Simulation summary

We ran r2SCAN+rVV10 on MoO2Br2 adsorbed on a full inhibitor layer of acetylacetone (enol) (bound by Hacac → C5H7O2* + ½ H2; 3.4 per nm²), less one molecule per cell, on bare TiN(100) (1.78 nm² cell) (remark: not checked against measurements; the adsorbed precursor is ionized, so this holds only at about one per cell) and found that its molecular adsorption energy (negative if bound) is -1.18 eV.

We ran optB88-vdW//r2SCAN+rVV10 on phenol adsorbed on clean Ru(0001) surface (simulation cell cross-section 1.01 nm²) (remark: not checked against measurements) and found that its molecular adsorption energy (negative if bound) is -2.23 eV.

When bis(ethylcyclopentadienyl)ruthenium adsorbed on a full inhibitor layer of acetic acid (bound by AcOH + OH* → C2H3O2* + H2O; 0.7 per nm²) on methyl-terminated amorphous SiO2 with residual OH (2.8 Si-CH3 and 1.4 OH per nm²), a model of SiOCH (simulation cell cross-section 1.45 nm²) is calculated with optB88-vdW//r2SCAN+rVV10 (remark: not checked against measurements; one patch of a glass that a learned potential made; the slab may have a lower form), the molecular adsorption energy (negative if bound) is -0.95 eV.

We ran RPBE//r2SCAN+rVV10 on CF3C2H4SH adsorbed on clean W(110) surface (simulation cell cross-section 1.13 nm²) (remark: not checked against measurements) and found that its molecular adsorption energy (negative if bound) is -0.76 eV.

When isopropanol adsorbed on amorphous Al2O3 with 7.2 OH per nm² (1.11 nm² cell) is calculated with r2SCAN+rVV10 (remark: not checked against measurements; one patch of a glass that a learned potential made; the slab has a lower form), the molecular adsorption energy (negative if bound) is -1.24 eV.

When tricarbonyl(cycloheptatriene)molybdenum adsorbed on a full inhibitor layer of butanal (bound by butanal → C4H8O*; 0.9 per nm²) on amorphous Si3N4 film surface with NH2 and NH site densities of 4.3 and 4.3 nm⁻², respectively (simulation cell cross-section 1.16 nm²) is calculated with HSE06-D3(BJ)//r2SCAN+rVV10 (remark: not checked against measurements; one patch of a glass that a learned potential made; the slab has a lower form), the molecular adsorption energy (negative if bound) is -1.01 eV.

We ran rev-vdW-DF2//r2SCAN+rVV10 on tricarbonyl(cycloheptatriene)molybdenum adsorbed on a full inhibitor layer of butanethiol (bound by BuSH → C4H9S* + ½ H2; 5.9 per nm²) on clean Mo(110) surface (simulation cell cross-section 1.54 nm²) (remark: not checked against measurements) and found that its molecular adsorption energy (negative if bound) is -0.41 eV.

We ran rev-vdW-DF2//r2SCAN+rVV10 on trimethylamine adsorbed on clean Cu(111) surface (simulation cell cross-section 0.88 nm²) (remark: this method missed its lab check on desorption) and found that its molecular adsorption energy (negative if bound) is -0.80 eV.

We ran rev-vdW-DF2//r2SCAN+rVV10 on tetrakis(dimethylamido)titanium adsorbed on a full inhibitor layer of butanethiol (bound by BuSH + OH* → C4H9S* + H2O; 2.7 per nm²) on a-TiO2 (4.1 OH/nm²) (simulation cell cross-section 1.46 nm²) (remark: not checked against measurements; one patch of a glass that a learned potential made) and found that its molecular adsorption energy (negative if bound) is -1.33 eV.

We ran HSE06-D3(BJ)//r2SCAN+rVV10 on HfCl4 adsorbed on a full inhibitor layer of bis(dimethylamino)dimethylsilane (bound by SiMe2(NMe2)2 + H* → SiC4H12N* + C2H7N; 1.7 per nm²) on a-HfO2 (6.7 OH/nm²) (simulation cell cross-section 1.19 nm²) (remark: not checked against measurements; includes a rearrangement of the surface; one patch of a glass that a learned potential made) and found that its molecular adsorption energy (negative if bound) is -2.45 eV.